Calculated properties

formula  method  remark  rigid work of separation [J/m²]  vertical distance between the monolayer and the surface [Å]  work function Φ of the contact [eV]  vacuum-level shift ΔE_vac upon sheet adsorption [eV]
1L-ZrSe3 in contact with NbC(100)  r²SCAN+rVV10  the sheet didn't stay whole  1.21  2.96  3.75  1.43
1L-SnO in contact with TaSe2  r²SCAN+rVV10  -  0.247  3.53  5.61  -0.415
1L-ZrS3 in contact with Pt(110)  r²SCAN+rVV10  the sheet didn't stay whole  2.33  1.98  5.37  -0.365
1L-WSe2 in contact with Ni(100)  r²SCAN+rVV10  -  1.23  2.23  5.08  -0.787
monolayer MoTe2 on TaS2  r²SCAN+rVV10  -  0.350  3.46  6.09  -0.982
1L-antimonene in contact with Tl(10-10)  r²SCAN+rVV10  -  0.445  2.77  3.67  0.359
1L-ZrSe2 in contact with Ga(010)  r²SCAN+rVV10  -  0.786  2.49  4.78  0.250
1L-GaTe in contact with Mo(110)  r²SCAN+rVV10  -  1.36  2.55  4.62  -0.412
1L-MoSe2 in contact with Td-MoTe2  r²SCAN+rVV10  -  0.274  3.50  4.72  0.0614
1L-InSe in contact with Mo(100)  r²SCAN+rVV10  the sheet didn't stay whole  4.78  1.76  3.92  1.29
monolayer GeS on Au(111)  r²SCAN+rVV10  -  0.829  2.63  5.31  -0.704
1L-HfSe2 in contact with Mg(0001)  r²SCAN+rVV10  -  0.529  2.70  3.93  0.926
monolayer WS2 on As(01-12)  r²SCAN+rVV10  -  0.376  3.26  4.58  -0.109
1L-ZrNCl in contact with Nb2CS2  r²SCAN+rVV10  -  0.258  3.32  5.67  -0.0964
1L-Sb2Te3 in contact with Ti(11-20)  r²SCAN+rVV10  the sheet didn't stay whole  4.80  1.46  3.30  1.23
1L-MoTe2 in contact with Sb(01-12)  r²SCAN+rVV10  -  0.387  3.46  4.25  0.0591
1L-GaS in contact with PdTe2  r²SCAN+rVV10  -  0.224  3.56  4.79  -0.138
1L-MoTe2 in contact with ZrN(100)  r²SCAN+rVV10  -  1.14  3.14  2.20  1.94
1L-WSi2N4 in contact with Ag(100)  r²SCAN+rVV10  -  0.430  3.10  4.29  -0.786
1L-SnSe in contact with Tl(0001)  r²SCAN+rVV10  -  0.521  3.12  3.62  0.189
monolayer SnO on TiS2  r²SCAN+rVV10  -  0.247  3.41  5.97  -0.572
1L-MoSe2 in contact with Tl(0001)  r²SCAN+rVV10  -  0.476  3.17  3.52  0.642
monolayer WSi2N4 on Y(10-10)  r²SCAN+rVV10  -  0.410  2.61  3.44  -0.565
1L-Sb2Te3 in contact with HfTe2  r²SCAN+rVV10  -  0.248  3.59  4.86  -0.0565